Simulation summary

formula  symmetry  case  method  average sodium binding energy [eV]  V_avg for 100% Na extraction [V]  ΔV/V_0 on Na insertion (V_0 = volume of the Na-free host) [%]  energy of the fully Na-extracted structure relative to competing phases [meV per atom]  strain ε_max on complete Na removal [%]
NaMn4O8  P42/m  element: Na  r2SCAN+U  3.19  3.19  3.4  8  1.7